Simulation summary

According to r2SCAN, P on the N site in β-silicon nitride (6h N site, charge -2, P relaxed off the site) has a smallest eigenvalue of the on-site force-constant matrix of P of 6.1 eV/Å², a P self-force constant in the principal direction of intermediate stiffness of 24.7 eV/Å² and a largest eigenvalue of the on-site force-constant matrix of P of 32.8 eV/Å².